Computed values

[LAK on r2SCAN geometries] amorphous form of InGaZnO4, O atom (bonded to 1 Ga and 3 Zn; 3.91 Å from the defect) at an O vacancy (charge +2; the missing O was bonded to 2 In and 2 Zn; nearest metals Zn at 2.1 Å, In at 2.3 Å, In at 2.4 Å, Zn at 2.6 Å and Ga at 3.2 Å) (remark: such values missed their lab check; a learned potential made the glass): quadrupole coupling C_Q of ¹⁷O = -2.98 MHz